Simulation summary

CO₂ on Si(100)-(2×1) where every dimer carries one NH₂ on one atom and one H on the other, the NH₂ always on the same side of the row, molecular adsorption, coverage 0.85 nm⁻² by r²SCAN+rVV10 (remark: at best metastable, as a reacted form is lower in r2SCAN+rVV10) => shortest hydrogen bond donated by surface N-H groups, H···O distance 2.29 Å, largest change in C-O bond length on adsorption 0.003 Å